Relaxed structures from a DFT study of N on O's site near the interface of amorphous Al2O3 on amorphous InGa3Zn2O8

They can include metastable forms and reference structures, such as a clean host or a free molecule. Learned potentials proposed many of the starting structures, and made any amorphous part.

A periodic cell (Al104Ga60In20NO315Zn40, charge +3), relaxed in HSE06:
540
Lattice="11 11 0 -11 11 0 0 0 25.3497" pbc="T T T"
Ga -2.627 3.943 0.225
O -3.123 9.362 0.226
O 7.864 9.366 0.212
Ga -2.649 14.923 0.249
O 0.284 9.904 0.289
O 0.265 20.899 0.283
In 2.523 3.906 0.421
In 2.536 14.889 0.407
O 5.586 7.198 0.639
O -5.398 7.175 0.667
Zn -3.454 11.301 0.722
Zn 7.532 11.304 0.701
Zn -7.431 11.682 0.682
Zn 3.6 11.68 0.692
Ga -1.407 9.082 0.928
Ga 5.54 16.23 0.944
Ga -1.425 20.085 0.932
Ga 3.467 7.344 0.969
Ga -5.458 16.244 0.95
Ga 3.43 18.326 0.987
O -2.039 5.496 1.127
O 3.69 5.471 1.121
O 3.683 16.459 1.12
In -0.004 6.192 1.233
O 1.537 7.718 1.166
O -5.19 14.195 1.211
O 5.8 14.185 1.2
O -2.066 16.485 1.151
O 1.506 18.715 1.183
In -0.032 17.192 1.252
O -2.021 2.862 1.598
O -2.025 13.854 1.627
O 0.338 0.995 1.74
Zn -0.072 2.882 1.661
O -7.721 10.114 1.742
O 3.29 10.11 1.741
O -8.024 13.308 1.672
O 2.978 13.306 1.68
Zn -0.076 13.877 1.691
O 0.352 11.995 1.76
Zn -9.565 9.697 1.887
Zn 1.449 9.681 1.897
O 8.97 10.545 2.138
O -2.014 10.535 2.15
O -4.712 11.355 2.209
O 6.269 11.357 2.19
O 0.766 4.479 2.329
O -1.117 7.792 2.317
O -1.133 18.798 2.331
O 0.721 15.486 2.36
Ga -4.943 13.099 2.624
Ga 6.036 13.099 2.621
O -7.06 7.813 2.743
O 3.949 7.817 2.746
O -5.012 5.512 2.775
Zn -2.689 6.409 2.756
O -5.001 16.535 2.776
Zn -2.703 17.418 2.775
O -3.754 7.997 3.074
O 7.245 8.017 3.073
Ga -0.706 11.374 3.144
Ga 10.275 11.396 3.129
Zn -2.323 3.664 3.282
Ga -5.383 7.284 3.316
Ga 5.622 7.304 3.336
Zn -2.331 14.693 3.292
Ga -7.135 9.886 3.445
Ga 3.859 9.886 3.45
In -3.708 9.997 3.472
In 7.283 10.018 3.463
Ga -8.162 13.033 3.454
Ga 2.818 13.023 3.461
O 0.379 9.831 3.595
O 0.363 20.851 3.582
O 0.96 6.729 3.864
O 7.266 13.447 3.949
O 4.643 13.549 3.861
O -6.338 13.562 3.856
Zn -6.216 15.592 3.897
Zn 4.768 15.582 3.896
O 0.939 17.743 3.901
Ga -0.284 8.073 3.95
O -3.721 13.454 3.964
Ga -0.295 19.097 3.958
Ga 1.27 4.827 4.068
O -8.099 11.373 4.132
O 2.873 11.36 4.133
Ga 1.25 15.835 4.081
O -1.011 1.849 4.276
O -2.312 5.238 4.3
Zn 2.807 7.141 4.274
O -0.989 12.817 4.302
O -2.311 16.254 4.327
Zn 2.8 18.142 4.272
O -5.575 9.749 4.391
O 5.424 9.766 4.389
O 1.768 2.967 4.57
O 1.749 13.957 4.585
O 3.116 5.22 4.678
O 3.095 16.214 4.667
O 8.61 10.688 4.947
O -8.049 8.921 4.996
O 2.967 8.913 5.004
O -2.393 10.667 4.964
O -5.865 7.209 5.136
Zn 1.612 10.33 5.108
Zn -9.393 10.358 5.071
O 5.162 7.225 5.154
Ga -2.685 12.516 5.219
Ga 8.295 12.528 5.218
O -0.971 8.007 5.615
Ga -5.51 13.47 5.557
Ga 5.467 13.462 5.563
O -5.093 15.274 5.622
O 5.887 15.266 5.617
O -0.969 19.046 5.637
Zn -0.306 2.924 5.84
O 0.527 4.708 5.81
O 0.513 15.706 5.82
Ga -6.402 8.835 5.947
Ga 4.622 8.854 5.95
Zn -0.296 13.917 5.854
O -4.348 12.179 6.141
O 6.636 12.182 6.146
In -3.205 4.981 6.194
In -3.195 15.981 6.226
Zn 4.813 5.863 6.406
Zn 4.788 16.862 6.408
O -2.253 2.862 6.505
In 2.444 3.875 6.505
O -2.229 13.854 6.516
In 2.439 14.872 6.494
Zn -0.269 6.333 6.583
Zn -0.263 17.35 6.554
In -1.895 9.547 6.689
In 9.076 9.583 6.688
O 0.622 10.292 6.71
O -6.951 13.447 6.731
O 4.029 13.444 6.739
O 0.613 21.337 6.667
O -6.471 10.423 6.98
O 4.519 10.433 6.985
O -3.91 9.162 7.238
O 7.055 9.18 7.195
Ga -4.704 10.8 7.343
O 0.948 2.479 7.414
Ga 6.286 10.828 7.38
O -1.831 5.72 7.473
O 1.327 7.05 7.467
O 0.951 13.524 7.487
O -1.815 16.765 7.49
O 1.307 18.073 7.461
O -4.71 5.989 7.65
O 3.652 5.079 7.75
O -6.78 8.022 7.749
Zn -9.432 11.64 7.681
Zn 1.467 11.645 7.738
O 3.607 16.083 7.745
O -4.679 17.024 7.657
Ga 0.879 19.785 7.707
O 4.209 8.03 7.761
Ga 0.876 8.749 7.777
O -2.117 11.234 8.088
O 8.794 11.248 8.098
O -0.886 8.772 8.4
Ga -6.552 12.902 8.432
Ga 4.398 12.902 8.447
O -0.854 19.905 8.431
In -2.977 13.158 8.468
In 7.993 13.215 8.473
Zn 2.869 6.705 8.647
Ga 3.836 9.765 8.646
In 6.155 7.843 8.736
Ga -7.129 9.751 8.652
O -4.892 12.113 8.7
O 6.079 12.158 8.718
Zn 2.844 17.714 8.673
In -4.822 7.799 8.753
O -8.943 9.48 8.887
O -7.861 11.73 8.865
O 3.099 11.706 8.856
Ga -5.563 15.815 8.914
Ga 5.39 15.812 8.921
O 2.044 9.418 8.99
O -3.891 14.947 8.958
O -3.938 3.969 9.082
Ga 0.317 2.715 9.166
Zn -2.254 5.104 9.23
Ga 0.335 13.713 9.242
Zn -2.209 16.025 9.18
O -1.391 3.203 9.534
O 5.428 9.691 9.636
O -1.374 14.212 9.608
O 0.214 0.874 9.686
O -5.541 9.639 9.652
O 0.253 11.852 9.673
O -6.511 14.272 9.656
O 4.398 14.281 9.654
O 1.569 3.904 9.806
Ga -1.497 7.834 9.826
Ga 9.567 10.95 9.791
Ga -1.419 10.958 9.809
Ga -1.475 18.977 9.841
O -6.18 6.299 9.937
O -3.209 7.211 9.935
O 4.966 6.266 9.999
O -3.243 18.612 9.987
O 1.475 14.903 10.063
Zn -9.132 11.006 10.292
Zn 1.923 11.026 10.346
O -0.871 6.21 10.364
O -1.078 17.271 10.438
Zn -4.727 11.209 10.557
Zn 6.271 11.224 10.563
O -2.804 12.015 10.552
O 8.195 11.988 10.594
O 1.989 17.895 10.615
O 2.292 6.824 10.688
Ga 3.035 3.257 10.768
O -1.218 9.421 10.901
Ga 3.045 14.304 10.886
O -1.153 20.476 10.999
In 0.777 5.335 11.187
O -8.091 9.78 11.311
In 0.621 16.437 11.257
O 2.968 9.82 11.385
O -8.591 12.683 11.496
Zn -2.95 17.467 11.524
O 2.423 12.687 11.566
In -1.84 2.563 11.677
Zn -3.182 6.244 11.716
Ga 4.25 6.271 11.685
In -1.996 13.677 11.715
Ga 4.447 17.368 11.721
Ga 2.246 8.271 11.883
O -3.08 15.545 11.949
Ga 2.136 19.265 11.852
O 3.367 4.605 12.005
O -5.727 11.976 12.042
O 3.588 15.659 12.04
O -0.018 3.494 12.08
O -2.834 4.398 12.146
O 5.335 11.995 12.113
O -0.367 14.78 12.343
O -4.93 6.881 12.428
Zn -7.367 11.125 12.477
O 6.049 6.507 12.57
Zn 3.728 11.081 12.607
Ga -1.106 8.937 12.689
O -0.652 12.075 12.692
O -0.702 1.014 12.844
Ga 1.069 1.483 12.803
Ga -1.147 20.097 12.848
O -7.494 7.497 12.904
O -2.5 7.771 12.895
O 0.651 8.232 12.915
Ga 1.138 12.339 12.901
O 3.557 7.47 12.979
O -2.544 18.817 12.97
O 0.608 19.27 13.01
Al -4.222 15.953 13.171
O 0.752 5.569 13.285
Ga 6.227 12.815 13.445
Ga -4.897 12.89 13.364
O -3.072 12.866 13.398
O 0.915 16.635 13.374
Ga -4.21 8.243 13.499
O -9.021 11.013 13.539
O -5.361 14.667 13.464
Ga 6.718 8.134 13.61
O 8.056 13.066 13.632
O 2.048 10.95 13.666
Zn 4.235 15.191 13.724
Al 0.175 4.008 13.838
Zn 3.725 4.006 13.771
Al -3.119 4.056 13.849
O 6.501 9.929 13.824
O -4.385 10.031 13.775
O 6.036 14.615 13.807
Al 0.438 15.046 13.852
O 1.448 2.766 14.027
O 1.576 13.731 14.016
Al 0.759 7 14.227
O -1.293 9.925 14.239
Ga -1.871 11.686 14.168
Al 0.794 18.07 14.34
O 9.711 9.971 14.459
O -1.436 3.979 14.592
Ga 9.453 11.907 14.593
Al -7.13 7.587 14.667
O -3.613 16.612 14.708
O -3.404 5.619 14.774
Al 3.752 7.473 14.821
O 4.418 16.799 14.915
O 4.161 5.655 15.017
O 5.739 7.568 15.14
O -5.121 7.681 15.104
O -7.528 9.292 15.109
O -5.505 12.389 15.094
O -0.64 7.25 15.219
O 3.444 9.237 15.181
Al -8.928 10.44 15.17
O 5.525 12.335 15.155
O 2.098 6.814 15.295
Al 2.125 10.445 15.347
Al -4.594 10.84 15.303
O 2.245 17.826 15.285
O -0.661 18.209 15.307
Al 6.466 10.78 15.351
O 3.267 3.406 15.597
Al -4.953 5.875 15.62
N -1.016 12.813 15.619
O 3.361 14.64 15.615
Al -2.296 17.493 15.632
Al -0.978 8.971 15.732
O 0.283 14.953 15.653
Al -5.214 16.777 15.737
Al 1.511 2.481 15.835
Al -2.162 6.486 15.771
Al 1.789 13.708 15.84
O -0.407 1.883 15.864
O 0.827 4.269 15.854
Al 2.508 5.131 15.903
O -2.987 11.302 15.906
O 8.065 11.343 15.906
Al 3.066 16.421 15.999
Al -1.014 19.945 15.956
O 0.744 20.559 16.015
O -2.59 8.249 16.117
O 0.664 9.633 16.073
O -8.666 11.92 16.072
O 2.331 12.068 16.076
O -2.728 19.183 16.063
Al -6.217 13.671 16.203
Al 4.926 13.732 16.192
Al -1.1 3.55 16.38
O -0.271 12.192 16.361
O -5.23 9.79 16.544
O -5.181 15.101 16.49
O 5.883 15.21 16.517
O 5.777 9.752 16.579
Al -1.246 14.538 16.591
O -2.062 16.09 16.687
Al 6.634 8.184 16.798
Al -4.249 8.289 16.772
Al -6.868 9.271 16.788
O -2.833 2.848 16.947
O -1.91 5.161 16.937
Al 4.128 9.269 16.858
O -6.879 7.551 17.083
O 4.15 7.556 17.105
O -2.917 13.79 17.056
O -4.139 6.437 17.156
O -4.248 17.331 17.193
Al -3.564 4.402 17.384
Al -3.664 15.378 17.368
O 2.867 10.218 17.497
Al -3.028 12.102 17.518
Al 8.04 12.18 17.48
O 2.635 5.262 17.637
O -8.059 10.127 17.631
O -6.608 12.897 17.693
O 4.401 12.995 17.665
O 1.637 13.727 17.745
O 2.653 16.353 17.666
O 1.633 2.545 17.782
Al 1.133 9.603 17.844
Al 1.191 20.582 17.764
Al -8.236 11.975 17.93
Al 2.769 12.045 17.935
O -0.735 20.08 18.068
O -0.571 3.466 18.206
Al 2.931 6.919 18.195
O 1.519 7.942 18.261
O -0.629 9.121 18.337
O 6.625 11.59 18.344
O -0.715 14.398 18.28
Al 2.955 18.027 18.281
O 1.46 18.921 18.268
Al 1.279 4.304 18.404
O -4.42 11.539 18.396
O 9.481 11.808 18.436
Al 0.028 1.791 18.53
O 6.962 8.475 18.515
O -4.009 8.553 18.508
O -1.574 11.774 18.501
Al 1.387 15.371 18.501
O 0.238 5.725 18.635
O -10.011 11.18 18.565
O 1.029 11.278 18.59
Al -0.015 12.786 18.594
O 0.176 16.64 18.562
Al -1.416 5.057 18.987
Al -3.63 6.837 18.96
Al -0.135 7.437 19.024
Al -3.648 17.773 18.968
Al -0.159 18.373 18.978
O -3.38 4.774 19.091
O -1.89 6.85 19.104
O -3.357 15.755 19.075
Al -1.452 15.993 19.107
O -1.895 17.793 19.088
Al 5.258 12.518 19.204
Al 9.585 10.258 19.313
Al -5.794 12.499 19.255
Al -1.451 10.247 19.437
O 4.727 9.333 19.517
Al -4.537 10.01 19.505
Al 6.462 9.963 19.509
O -6.208 9.306 19.641
O 3.503 11.912 19.631
O -7.534 11.87 19.684
O 3.559 6.74 19.807
O 3.549 17.783 19.878
O 1.982 4.223 20.11
O -4.944 6.419 20.083
O 6.05 6.388 20.108
O 6.076 13.873 20.142
O 0.582 1.876 20.238
O 8.109 10.161 20.204
O -4.941 13.869 20.152
O 2.009 15.285 20.179
O -2.937 10.129 20.299
O 0.611 12.946 20.259
Al -9.894 11.128 20.464
Al 1.095 11.183 20.514
Al 6.254 15.67 20.536
Al 4.966 7.813 20.558
O -8.815 9.697 20.59
O 2.171 9.756 20.581
O 5.774 11.415 20.625
Al -4.812 15.653 20.585
O -1.108 4.693 20.703
O 0.289 7.481 20.737
Al -5.98 7.813 20.673
Al -7.137 10.406 20.715
Al 3.874 10.442 20.665
O -5.229 11.425 20.678
O 0.318 18.394 20.687
O -0.431 21.279 20.744
O -0.465 10.411 20.841
O -1.09 15.65 20.779
Al 3.033 5.465 20.878
Al 3.076 16.511 20.971
Al 1.393 2.997 21.268
O 6.363 8.735 21.316
Al 1.427 14.024 21.326
O 4.455 4.547 21.414
O 4.497 15.568 21.42
O -4.619 8.625 21.533
Al -4.336 12.77 21.517
Al 6.686 12.759 21.488
Al 0.157 5.805 21.585
Al 1.817 8.163 21.556
Al 1.825 19.142 21.57
Al 0.181 16.791 21.654
O 3.702 8.257 21.837
O -7.296 8.252 21.902
Al -3.277 9.586 21.948
Al 7.736 9.62 21.854
O -3.716 4.876 22.035
O 1.917 6.258 21.972
O -2.665 13.338 21.998
O 8.353 13.349 21.958
O -3.733 15.861 22.048
Al -2.043 4.197 22.15
O 1.929 17.275 22.051
Al -2.072 15.177 22.2
O -9.898 11.392 22.254
O 1.117 11.454 22.296
O -8.231 13.42 22.273
O 2.816 13.431 22.272
O 0.526 3.979 22.408
O -7.008 10.915 22.51
O 4.004 10.925 22.474
O 0.577 15.008 22.466
Al -0.269 10.213 22.636
Al -0.28 21.181 22.579
O -1.787 9.062 22.747
Al -6.785 14.342 22.688
Al 4.265 14.35 22.678
O -1.813 20.056 22.695
O -1.117 6.009 22.808
O 7.21 11.13 22.803
O -1.122 17.023 22.827
O -3.802 11.113 22.875
O -5.293 13.42 22.868
O 5.731 13.397 22.853
O 0.932 8.869 23.049
O 0.892 19.825 23.042
Al -8.442 11.799 23.055
Al 2.596 11.814 23.072
O -5.904 6.422 23.344
O 5.097 6.435 23.305
Al -4.342 5.777 23.437
Al 4.293 7.939 23.448
Al -4.355 16.776 23.444
Al -6.702 7.931 23.505
Al -5.542 10.826 23.541
Al 5.479 10.845 23.493
Al -2.463 12.377 23.5
Al 8.563 12.413 23.471
Al -1.654 7.468 23.56
Al -1.669 18.485 23.555
O -1.677 3.715 23.936
O -0.96 11.494 23.899
O 10.039 11.48 23.857
O -3.337 7.124 24.018
O 5.519 9.153 24.029
O -1.674 14.736 23.965
O -3.352 18.134 23.993
Al 0.088 3.961 24.076
O -5.508 9.152 24.123
Al 0.086 14.971 24.118
O -6.886 14.48 24.437
O 4.137 14.475 24.427
O -8.038 8.036 24.643
O 2.986 8.047 24.618
O -8.862 11.535 24.701
O 2.163 11.553 24.717
O -4.297 4.595 24.822
Al 1.148 8.408 24.786
Al -5.24 13.582 24.794
Al 5.783 13.573 24.784
O -4.308 15.607 24.83
Al 1.122 19.397 24.791
O 5.178 11.846 24.908
O -5.832 11.859 24.931
O -3.42 12.914 24.893
O 7.585 12.897 24.869
O 0.971 5.148 25.008
O -0.634 7.712 24.988
Al 6.656 8.212 25.027
O 0.969 16.157 25.044
O -0.667 18.715 24.997
O 0.565 2.59 25.074
Al -4.332 8.196 25.06
O 0.578 13.598 25.101
Al 0.435 0.751 25.229
Al 0.459 11.759 25.254
